First-principles data

Compound  Space group  System  Method  Theoretical smallest direct gap [eV]
CaSeO4  I41/a  on the lattice of CaMoO4  GLLB-SC  5.995
GeBiSb3Te7  P3m1, trigonal  +0.75% equibiaxial strain in (0001)  DFT (LDA)  0.232